Computed values

Compound  Functional  Remark  Result  measured
Mg(0001) (P6₃/mmc)/Sc₅Si₃(0001) (P6₃/mcm) stack  r2SCAN+rVV10  -  work of separation 1.64 J/m^2; shortest distance across the interface 2.86 angstrom; CPD 1.39 eV  -
PtGe(001) (Pnma)/Zn₂SnO₄(011) (Imma) [spinel (111)] stack  r2SCAN+rVV10  this method failed a lab check: work of separation  work of separation 1.87 J/m^2  -
Fm-3m NiSi2(111) on R-3m LiRhO2(0001), fit 2  r2SCAN+rVV10  this method failed a lab check: work of separation  work of separation 0.593 J/m^2  -
Ni(110) (Fm3̄m)/Fe₂B(101) (I4/mcm) stack  r2SCAN+rVV10  -  work of separation 5.41 J/m^2; shortest distance across the interface 1.97 angstrom; CPD 0.0477 eV  -
SrTe(100) (Fm3̄m)/Mg₂Sn(110) (Fm3̄m) stack  r2SCAN+rVV10  -  work of separation 0.688 J/m^2; shortest distance across the interface 3.10 angstrom; interfacial dipole energy -1.35 eV  -
MgAl₂O₄(110) (Fd3̄m)/InGaP₂(112) (P4̄m2) [zincblende (110)] stack  r2SCAN+rVV10  -  work of separation 1.18 J/m^2; shortest distance across the interface 1.93 angstrom; interfacial dipole energy -1.05 eV  -
Cu(111)–bixbyite-type In₂O₃(110) interface  r2SCAN+rVV10  this method failed a lab check: a work of adhesion's change between two substrates  work of separation 1.53 J/m^2; work of adhesion (limited to the metal's work of cohesion) 1.53 J/m^2; contact angle θ 99.9 degrees  -
CoGe(110) (C2/m)/NbAs(103) (I4₁md) stack  r2SCAN+rVV10  -  work of separation 2.65 J/m^2; shortest distance across the interface 2.23 angstrom; CPD 0.0150 eV  -
Ge₂Sb₂Te₅(0001) (P3̄m1)/SrS₂(100) (I4/mcm) stack  r2SCAN+rVV10  -  work of separation 0.414 J/m^2; shortest distance across the interface 3.29 angstrom; interfacial dipole energy 0.139 eV  -
CuSbS₂(001) (Pnma)/TlI(111) (Cmcm) stack  r2SCAN+rVV10  -  work of separation 0.341 J/m^2; shortest distance across the interface 2.64 angstrom; interfacial dipole energy 0.169 eV  -
Fm-3m PaAs(100) on Fm-3m Ac(100)  r2SCAN+rVV10  -  work of separation 1.46 J/m^2; shortest distance across the interface 3.26 angstrom; CPD 0.693 eV  -
In(101)–C-terminated W₂C(110) interface  r2SCAN+rVV10  -  work of separation 1.86 J/m^2; work of adhesion (limited to the metal's work of cohesion) 1.03 J/m^2; contact angle θ 0 degrees; interface distance d_int 2.19 angstrom  -
Ag(111)–quartz-type SiO₂(0001) interface  r2SCAN+rVV10  this method failed a lab check: a work of adhesion's change between two substrates  work of separation 0.320 J/m^2; work of adhesion (limited to the metal's work of cohesion) 0.320 J/m^2; contact angle θ 138 degrees  Ag on SiO2: work of adhesion = 0.174 J/m² (1373 K, liquid metal, in He-5%H2, sessile drop)
CoSn(101̄0) (P6/mmm)/AgGaSe₂(110) (I4̄2d) stack  r2SCAN+rVV10  this method failed a lab check: work of separation  work of separation 1.62 J/m^2  -
NdBO₃(011) (Pnma)/Ga₂O₃(100) (C2/m) stack  r2SCAN+rVV10  -  work of separation 0.931 J/m^2; shortest distance across the interface 1.96 angstrom; interfacial dipole energy -1.59 eV  -
CaCd₂Sb₂(0001) (P3̄m1)/Ge(111) (Fd3̄m) stack  r2SCAN+rVV10  -  work of separation 1.20 J/m^2; shortest distance across the interface 2.65 angstrom; interfacial dipole energy -0.832 eV  -
Li(100) (Im3̄m)/FePt(001) (P4/mmm) stack  r2SCAN+rVV10  -  work of separation 3.16 J/m^2; shortest distance across the interface 2.57 angstrom; CPD -2.06 eV  -
Nb₂AlC(0001) (P6₃/mmc)/TiSi₂(001) (Fddd) stack  r2SCAN+rVV10  -  work of separation 4.73 J/m^2; shortest distance across the interface 2.52 angstrom; CPD 1.08 eV  -
IrO₂(101) (P4₂/mnm)/NbB₂(112̄0) (P6/mmm) stack, coincidence cell 3  r2SCAN+rVV10  -  work of separation 3.47 J/m^2; shortest distance across the interface 1.42 angstrom; CPD 0.629 eV  -
ZnS(100) (F4̄3m)/CdO(100) (Fm3̄m) stack  r2SCAN+rVV10  -  work of separation 1.01 J/m^2; shortest distance across the interface 1.97 angstrom; interfacial dipole energy 1.10 eV  -
VP(101̄0) (P6₃/mmc)/SrTe(100) (Fm3̄m) stack  r2SCAN+rVV10  this method failed a lab check: work of separation  work of separation 0.452 J/m^2  -
Ti₉Se₂(010) (Pbam)/TiP₂S₆(110) (Fdd2) stack  r2SCAN+rVV10  this method failed a lab check: work of separation  work of separation 1.97 J/m^2  -
Sn(100)–Sr-terminated SrSnO₃(010) interface  r2SCAN+rVV10  this method failed a lab check: a work of adhesion's change between two substrates  work of separation 0.600 J/m^2; work of adhesion (limited to the metal's work of cohesion) 0.605 J/m^2; contact angle θ 89.0 degrees  -
Re(0001) (P6₃/mmc)/NdSF(001) (P4/nmm) stack  r2SCAN+rVV10  this method failed a lab check: work of separation  work of separation 1.82 J/m^2  -